First-principles data

Crystal  Space group  System  Functional  Result
CaMnSiO5  C2/c  -  PBE0  theoretical smallest direct gap 4.24 eV; mass per unit volume 3.90 g/cm³; energy above the lowest-energy combination of other phases 22 meV per atom
WGa4  Im-3m  (110) surface  DFT-r2SCAN  work function 4.57 eV